First-principles data

| crystal | system | functional | remark | result |
|---|---|---|---|---|
| V_O near the a-Al2O3/a-InGaZn4O7 interface | 1.0 Å deep in the a-InGaZn4O7 layer measured from interface 1, bonded to 1 Al, 2 Ga and 1 Zn | HSE06 | one site in one model; one charge is only metastable; the glass itself may hold the carrier; not converged with the cell's size; a lower structure may be missing; this method missed its lab check | Fermi level above the amorphous InGaZn4O7 VBM at which charge states +2 and +1 have equal formation energy 3.21 eV; (+2/+1) charge transition level below the CBM of amorphous InGaZn4O7 -0.74 eV; Fermi level above the amorphous Al2O3 VBM at which charge states +2 and +1 have equal formation energy 3.03 eV; (+2/+1) charge transition level below the CBM of amorphous Al2O3 2.40 eV; Fermi level above the amorphous InGaZn4O7 VBM at which charge states +2 and 0 have equal formation energy 2.54 eV; (+2/0) charge transition level below the CBM of amorphous InGaZn4O7 -0.07 eV |
| an O vacancy near the interface of amorphous HfO2 on amorphous InGaZn4O7 | 5.5 Å into the amorphous InGaZn4O7 from interface 1, at a site bonded to 1 In + 3 Zn | HSE06 | one site in one model; one charge is only metastable; the glass itself may hold the carrier; a nearby site is lower; a lower state of another sort isn't counted; not converged with the cell's size; a lower structure may be missing; this method missed its lab check | Fermi level above the amorphous InGaZn4O7 VBM at which charge states +2 and +1 have equal formation energy 2.77 eV; (+2/+1) charge transition level below the CBM of amorphous InGaZn4O7 -0.29 eV; Fermi level above the amorphous HfO2 VBM at which charge states +2 and +1 have equal formation energy 2.46 eV; (+2/+1) charge transition level below the CBM of amorphous HfO2 3.10 eV |